Calculations on amorphous Al68Mg22Si10 oxide with r2SCAN+rVV10 (remark: a learned potential made the glass) yield a constant-volume specific heat (harmonic approximation, 100 K) of 0.238 J/(g K), a constant-volume specific heat (harmonic approximation, 150 K) of 0.417 J/(g K), a constant-volume specific heat (harmonic approximation, 200 K) of 0.573 J/(g K), a constant-volume specific heat (harmonic approximation, 250 K) of 0.700 J/(g K), a constant-volume specific heat (harmonic approximation, 300 K) of 0.800 J/(g K) and a constant-volume specific heat (harmonic approximation, 400 K) of 0.939 J/(g K).
Calculations on amorphous As–Sb–Te–Se (9 at.% As, 19 at.% Sb, 65 at.% Te and 7 at.% Se) with r2SCAN+rVV10 (remark: a learned potential made the glass) yield a constant-volume specific heat (harmonic approximation, 500 K) of 0.209 J/(g K) and a constant-volume specific heat (harmonic approximation, 600 K) of 0.209 J/(g K).
Calculations on amorphous Co–Hf–Fe (70 at.% Co, 18 at.% Hf and 12 at.% Fe) with r2SCAN meta-GGA (remark: a learned potential made the glass) yield a constant-volume specific heat (harmonic approximation, 100 K) of 0.189 J/(g K), a constant-volume specific heat (harmonic approximation, 150 K) of 0.243 J/(g K), a constant-volume specific heat (harmonic approximation, 200 K) of 0.269 J/(g K), a constant-volume specific heat (harmonic approximation, 250 K) of 0.283 J/(g K), a constant-volume specific heat (harmonic approximation, 300 K) of 0.291 J/(g K) and a constant-volume specific heat (harmonic approximation, 400 K) of 0.300 J/(g K).
With r2SCAN+rVV10, we obtain for amorphous Sb–Te–S (53 at.% Sb, 28 at.% Te and 19 at.% S) (remark: a learned potential made the glass) a constant-volume specific heat (harmonic approximation, 100 K) of 0.182 J/(g K), a constant-volume specific heat (harmonic approximation, 150 K) of 0.206 J/(g K), a constant-volume specific heat (harmonic approximation, 200 K) of 0.217 J/(g K), a constant-volume specific heat (harmonic approximation, 250 K) of 0.223 J/(g K), a constant-volume specific heat (harmonic approximation, 300 K) of 0.226 J/(g K) and a constant-volume specific heat (harmonic approximation, 400 K) of 0.230 J/(g K).
With r2SCAN+rVV10, we obtain for amorphous In–Ge–Te (15 at.% In, 23 at.% Ge and 62 at.% Te) (remark: a learned potential made the glass) a constant-volume specific heat (harmonic approximation, 100 K) of 0.178 J/(g K), a constant-volume specific heat (harmonic approximation, 150 K) of 0.199 J/(g K), a constant-volume specific heat (harmonic approximation, 200 K) of 0.208 J/(g K), a constant-volume specific heat (harmonic approximation, 250 K) of 0.212 J/(g K), a constant-volume specific heat (harmonic approximation, 300 K) of 0.215 J/(g K) and a constant-volume specific heat (harmonic approximation, 400 K) of 0.217 J/(g K).
With r2SCAN+rVV10, we obtain for amorphous HfZrBaO$_{x}$ (Hf:Zr:Ba = 46:29:25) (remark: a learned potential made the glass) a constant-volume specific heat (harmonic approximation, 100 K) of 0.145 J/(g K), a constant-volume specific heat (harmonic approximation, 150 K) of 0.207 J/(g K), a constant-volume specific heat (harmonic approximation, 200 K) of 0.255 J/(g K), a constant-volume specific heat (harmonic approximation, 250 K) of 0.290 J/(g K), a constant-volume specific heat (harmonic approximation, 300 K) of 0.315 J/(g K) and a constant-volume specific heat (harmonic approximation, 400 K) of 0.346 J/(g K).
With r2SCAN+rVV10, we obtain for amorphous SiBaBO$_{x}$ (Si:Ba:B = 74:15:11) (remark: a learned potential made the glass) a constant-volume specific heat (harmonic approximation, 100 K) of 0.241 J/(g K), a constant-volume specific heat (harmonic approximation, 150 K) of 0.355 J/(g K), a constant-volume specific heat (harmonic approximation, 200 K) of 0.450 J/(g K), a constant-volume specific heat (harmonic approximation, 250 K) of 0.531 J/(g K), a constant-volume specific heat (harmonic approximation, 300 K) of 0.598 J/(g K) and a constant-volume specific heat (harmonic approximation, 400 K) of 0.703 J/(g K).
Calculations on amorphous AlBSiGeO$_{x}$ (Al:B:Si:Ge = 36:25:22:17) with r2SCAN+rVV10 (remark: a learned potential made the glass) yield a constant-volume specific heat (harmonic approximation, 500 K) of 0.917 J/(g K) and a constant-volume specific heat (harmonic approximation, 600 K) of 0.974 J/(g K).
Calculations on amorphous InHfGaZnO$_{x}$ (In:Hf:Ga:Zn = 37:25:20:18) with r2SCAN+rVV10 (remark: a learned potential made the glass) yield a constant-volume specific heat (harmonic approximation, 100 K) of 0.161 J/(g K), a constant-volume specific heat (harmonic approximation, 150 K) of 0.233 J/(g K), a constant-volume specific heat (harmonic approximation, 200 K) of 0.288 J/(g K), a constant-volume specific heat (harmonic approximation, 250 K) of 0.329 J/(g K), a constant-volume specific heat (harmonic approximation, 300 K) of 0.358 J/(g K) and a constant-volume specific heat (harmonic approximation, 400 K) of 0.395 J/(g K).
Calculations on amorphous Co–Fe–Ta–Nb (49 at.% Co, 23 at.% Fe, 15 at.% Ta and 13 at.% Nb) with r2SCAN meta-GGA (remark: a learned potential made the glass; some cells are partly ordered) yield a constant-volume specific heat (harmonic approximation, 500 K) of 0.300 J/(g K) and a constant-volume specific heat (harmonic approximation, 600 K) of 0.302 J/(g K).
Calculations on amorphous SnInWO$_{x}$ (Sn:In:W = 65:20:15) with r2SCAN+rVV10 (remark: a learned potential made the glass) yield a constant-volume specific heat (harmonic approximation, 100 K) of 0.154 J/(g K), a constant-volume specific heat (harmonic approximation, 150 K) of 0.226 J/(g K), a constant-volume specific heat (harmonic approximation, 200 K) of 0.282 J/(g K), a constant-volume specific heat (harmonic approximation, 250 K) of 0.325 J/(g K), a constant-volume specific heat (harmonic approximation, 300 K) of 0.356 J/(g K) and a constant-volume specific heat (harmonic approximation, 400 K) of 0.397 J/(g K).
With r2SCAN+rVV10, we obtain for amorphous indium gallium tin oxide (In$_{0.38}$Ga$_{0.35}$Sn$_{0.27}$O$_{1.635}$) (remark: a learned potential made the glass) a constant-volume specific heat (harmonic approximation, 100 K) of 0.171 J/(g K), a constant-volume specific heat (harmonic approximation, 150 K) of 0.252 J/(g K), a constant-volume specific heat (harmonic approximation, 200 K) of 0.316 J/(g K), a constant-volume specific heat (harmonic approximation, 250 K) of 0.363 J/(g K), a constant-volume specific heat (harmonic approximation, 300 K) of 0.398 J/(g K) and a constant-volume specific heat (harmonic approximation, 400 K) of 0.442 J/(g K).
With r2SCAN+rVV10, we obtain for amorphous PbO-SiO$_{2}$ (49.3 mol% PbO, balance SiO$_{2}$) (remark: a learned potential made the glass) a constant-volume specific heat (harmonic approximation, 500 K) of 0.379 J/(g K) and a constant-volume specific heat (harmonic approximation, 600 K) of 0.395 J/(g K).
Calculations on amorphous Si61Ba26La13 oxynitride with 13% N with r2SCAN+rVV10 (remark: a learned potential made the glass) yield a constant-volume specific heat (harmonic approximation, 100 K) of 0.203 J/(g K), a constant-volume specific heat (harmonic approximation, 150 K) of 0.287 J/(g K), a constant-volume specific heat (harmonic approximation, 200 K) of 0.354 J/(g K), a constant-volume specific heat (harmonic approximation, 250 K) of 0.409 J/(g K), a constant-volume specific heat (harmonic approximation, 300 K) of 0.453 J/(g K) and a constant-volume specific heat (harmonic approximation, 400 K) of 0.518 J/(g K).
With r2SCAN+rVV10, we obtain for amorphous As–S (42 at.% As and 58 at.% S) (remark: a learned potential made the glass) a constant-volume specific heat (harmonic approximation, 100 K) of 0.280 J/(g K), a constant-volume specific heat (harmonic approximation, 150 K) of 0.359 J/(g K), a constant-volume specific heat (harmonic approximation, 200 K) of 0.406 J/(g K), a constant-volume specific heat (harmonic approximation, 250 K) of 0.434 J/(g K), a constant-volume specific heat (harmonic approximation, 300 K) of 0.452 J/(g K) and a constant-volume specific heat (harmonic approximation, 400 K) of 0.471 J/(g K).
With r2SCAN+rVV10, we obtain for amorphous N55Si40H5 at 2.577 g/cm³ (remark: a learned potential made the glass; the glass is under strong stress) a constant-volume specific heat (harmonic approximation, 100 K) of 0.171 J/(g K), a constant-volume specific heat (harmonic approximation, 150 K) of 0.335 J/(g K), a constant-volume specific heat (harmonic approximation, 200 K) of 0.491 J/(g K), a constant-volume specific heat (harmonic approximation, 250 K) of 0.626 J/(g K), a constant-volume specific heat (harmonic approximation, 300 K) of 0.740 J/(g K) and a constant-volume specific heat (harmonic approximation, 400 K) of 0.906 J/(g K).